Calculations on a shorted capacitor of wurtzite AlN (0001) between Rh(110) electrodes (8 cation planes thick, fcc Rh strained to fit the film, abrupt single-domain model) with PBEsol on r²SCAN+rVV10 geometries (remark: not checked against measurements) yield an out-of-plane electric field E_z inside the film (negative if antiparallel to P) of -5.4 MV/cm.
With TASK on r²SCAN+rVV10 geometries, we obtain for a wurtzite Al₀.₈₆Sc₀.₁₄N(0001) film sandwiched between two Pt(111) electrodes under short-circuit boundary conditions (8-cation-layer monodomain film, zigzag-chain ordering of the minority cation, abrupt interfaces, face-centered cubic platinum strained to match) (remark: not checked against measurements) an out-of-plane electric field E_z inside the film (negative if antiparallel to P) of 1.4 MV/cm.
Calculations on a wurtzite Al₀.₆₇Sc₀.₃₃N(0001) film sandwiched between two Al(111) electrodes under short-circuit boundary conditions (8 cation planes thick, ordered alloy with zigzag chains of the rarer cation, fcc Al strained to fit the film, abrupt single-domain model, with 1/3 N removed and 1/3 O added for each outermost cation at its top interface, polarized away from the top interface) with RPBE on r²SCAN+rVV10 geometries (remark: not checked against measurements) yield an out-of-plane electric field E_z inside the film (negative if antiparallel to P) of 1.3 MV/cm.
Calculations on a ferroelectric Pca2_1 Hf₀.₅Zr₀.₅O₂(001) film sandwiched between Ti-terminated TiN(111) electrodes under short-circuit conditions (8 cation planes thick, ordered alloy, rock-salt TiN strained to fit the film, abrupt single-domain model, polarization counted from cubic fluorite, with 1 O removed for each outermost cation at its top interface, polarized away from the top interface) with RPBE on r²SCAN+rVV10 geometries (remark: not checked against measurements; the film became distorted at an interface) yield an out-of-plane electric field E_z inside the film (negative if antiparallel to P) of -2.9 MV/cm.